Pb2Sn4S3Te3 (P2/m) was studied in r²SCAN, where its mean Pb-site bond distance (CN = 6) equals 3.132 Å.
PbCaCl4 (C2/m) was studied in r²SCAN+rVV10, where its mean Pb-site bond distance (CN = 6) equals 2.895 Å.
WPbS2Se2 (C2/m) was studied in r²SCAN+rVV10, where its mean Pb-site bond distance (CN = 6) equals 2.880 Å.
Ta2Pb2O7 (C2/m) was studied in HSE, where its mean Pb-site bond distance (CN = 6) equals 2.536 Å.
Within r²SCAN, Pb6SSe2Te3 (C2/m) is found to have a mean Pb-site bond distance (CN = 6) of 3.162 Å.
PbMg2O4 (C2/m) was studied in r²SCAN, where its mean Pb-site bond distance (CN = 6) equals 2.198 Å.
Within rev-vdW-DF2, PbPdS4 (P2/m) is found to have a mean Pb-site bond distance (CN = 6) of 2.750 Å.
Pb2P2O7 (C2/m) was studied in r²SCAN, where its mean Pb-site bond distance (CN = 6) equals 2.544 Å.
Within HSE, Sn2PbRb2Se4 (C2/m) is found to have a mean Pb-site bond distance (CN = 6) of 3.106 Å.
Within HSE, TiPbAs2O8 (C2/m) is found to have a mean Pb-site bond distance (CN = 6) of 2.650 Å.
PbCo (C2/m) was studied in r²SCAN, where its mean Pb-site bond distance (CN = 6) equals 2.678 Å.
Within r²SCAN+rVV10, Pb2TeSe6 (C2/m) is found to have a mean Pb-site bond distance (CN = 6) of 3.081 Å.
Within GGA-PBEsol, Pb4Ca2Se3S3 (P2/m) is found to have a mean Pb-site bond distance (CN = 6) of 3.007 Å.
Within r²SCAN, Pb2Sn3O8 (C2/m) is found to have a mean Pb-site bond distance (CN = 6) of 2.678 Å.